Calculated properties

LAK on r2SCAN geometries predicts that an O atom (bonded to 1 In and 3 Ga; 3.88 Å from the defect) at an O vacancy (charge +2; the missing O was bonded to 3 In and 1 Ga; nearest metals Ga at 2.3 Å, In at 2.3 Å, In at 2.4 Å, In at 2.7 Å and Ga at 2.9 Å) in a-InGaO (In:Ga = 1:2) (remark: such values missed their lab check; a learned potential made the glass) has a ¹⁷O C_Q of 3.39 MHz. r2SCAN with semicore states gives an O atom (bonded to 2 In and 2 Zn at 1.97 to 2.17 Å) in a-InZnO (In:Zn = 2:1) (defect-free, quenched sample 5) (remark: such values missed their lab check; a learned potential made the glass) a ¹⁷O C_Q of -0.99 MHz. LAK on r2SCAN geometries gives an O atom (neighbours In at 2.09 Å (which has 5 O), In at 2.10 Å (5 O), In at 2.23 Å (6 O); 2.7 Å from the defect) at an O vacancy holding one H (charge +1; as H on metal; the missing O was bonded to 2 In and 1 Ga; nearest metals Ga at 2.0 Å, In at 2.1 Å, In at 2.2 Å, In at 3.4 Å and In at 3.6 Å) in a-InGaO (In:Ga = 2:1) (remark: such values missed their lab check; a learned potential made the glass; includes a lasting rearrangement of the glass) a ¹⁷O C_Q of 4.77 MHz and a quadrupolar asymmetry of 0.77. HSE06 on r2SCAN geometries predicts that an O atom (bonded to 2 Ga and 2 Zn; 3.28 Å from the defect) at interstitial H (charge -1; as H on metal; nearest metals Zn at 1.6 Å, Ga at 1.9 Å, Ga at 2.9 Å, Ga at 2.9 Å and Ga at 3.0 Å) in a-GaZnO (Ga:Zn = 2:1) (remark: such values missed their lab check; a learned potential made the glass; usually not the lowest form at this charge) has a ¹⁷O C_Q of 1.96 MHz.